According to r2SCAN+U+rVV10, CsYFe2Cl8 (P-1) has a net magnetization of 0.00 μB/atom.
At the r2SCAN+rVV10 level, MgPu2Br6 (C2/m) shows a net magnetization of 1.33 μB/atom.